First-principles data

V₃WO₈ (space group P2/m, No. 10) by PBEsol => magnetic moment 0.34 Bohr magnetons per atom
Co₂PuSi₂ (space group Fmmm, No. 69) by WC => magnetic moment 0.00 Bohr magnetons per atom
Sn₃V₂S₆Se₄ (space group P3m1, No. 156), +3% uniaxial strain along [11-20] by SCAN+rVV10 => magnetic moment 0.14 Bohr magnetons per atom
Mn5Ga2Si (space group I4/mmm) by r2SCAN => magnetic moment 0.00 Bohr magnetons per atom
MgCrF5 (space group C2/c), spins up-down-up-down by LDA => magnetic moment 0.00 Bohr magnetons per atom
WIr2Co (space group Amm2) by LDA => magnetic moment 0.03 Bohr magnetons per atom
Au₂Cr (space group I4/mmm, No. 139), -1.2% uniaxial strain along [001] by PBEsol => magnetic moment 0.00 Bohr magnetons per atom
cerium bromide (space group Cmcm, No. 63) by r2SCAN+D3(BJ) => magnetic moment 0.25 Bohr magnetons per atom
L12 Co₃Ti, +1.5% biaxial strain in the (110) plane by MVS (remark: doubtful) => magnetic moment 0.70 Bohr magnetons per atom
Co₃Rh (space group P6̄m2, No. 187) by r2SCAN+rVV10 => magnetic moment 1.49 Bohr magnetons per atom
Zn₄CoMgO₆ (space group P3, No. 143) by PBEsol+SOC => magnetic moment 0.25 Bohr magnetons per atom
ZrCo5NiGe6 (space group Cmm2), +1% biaxial strain in the (010) plane by r2SCAN => magnetic moment 0.29 Bohr magnetons per atom
C₁₄H₁₀Br₄FeS₉ (space group P1̄, No. 2), at 4 GPa by HSE06+D3(BJ) => magnetic moment 0.13 Bohr magnetons per atom
CrTaTi₄B₄ (space group P3m1, No. 156), on the lattice of Ti4TaCrC4 by PBEsol => magnetic moment 0.11 Bohr magnetons per atom
Cu₃Ti₂ (space group I4/mmm, No. 139) by r2SCAN => magnetic moment 0.26 Bohr magnetons per atom
Cu₂Ag₂Ni₃ (space group I4mm, No. 107) by PBEsol => magnetic moment 0.11 Bohr magnetons per atom